| Compound | Method | Mean Bader basin volume (Tm) [Å³] | Mean Bader basin volume (Mn) [Å³] | Mean Bader basin volume (O) [Å³] |
|---|---|---|---|---|
| pyrochlore Tm2Mn2O7 | r2SCAN+U | 11.7 | 6.8 | 11.6 |